Calculated properties

| compound | symmetry | theory | result |
|---|---|---|---|
| YScIn2O6 | R3 | r2SCAN | energy of formation -2.80 eV/atom |
| CsCdScO3 | Cmcm | r2SCAN | electrons per atom (filled shells, O 2p) 5.2; band centre from the valence band top (filled shells, O 2p) -1.50 eV |
| bismuth phosphate (BiPO4) | I41/amd | r2SCAN | electron density of states mass 4.5 m_e; effective density of conduction states at 300 K 2.4e+20 per cm³; distance to the next conduction band 0.29 eV; hole mass 1.6 m_e; hole density of states mass 4.8 m_e; effective density of valence states at 300 K 2.7e+20 per cm³ |
| LaIrPdSi2 | I-4m2 | r2SCAN | electrons per atom (filled shells, La 5d) 2.3; band centre from the Fermi level (filled shells, La 5d) -2.93 eV; electrons per atom (filled shells, La 4f) 0.2; band centre from the Fermi level (filled shells, La 4f) -2.37 eV; electrons per atom (filled shells, Ir 5d) 8.1; band centre from the Fermi level (filled shells, Ir 5d) -3.34 eV |
| CsP5 | Pmc21 | r2SCAN+rVV10 | mean electron mass 1.10 m_e |
| CaSnS3 | R-3 | r2SCAN | nearest neighbours (Sn–S) 2.55 Å; nearest neighbours (Ca–S) 2.77 Å |
| V5Mo | C2/m | r2SCAN | log moment slope with log volume 10.1; hydrostatic bulk modulus 155 GPa |
| Ti5MnCo6 | Cmmm | r2SCAN | elastic constant (C44) 100 GPa; elastic constant (C55) 103 GPa; elastic constant (C66) 82.9 GPa |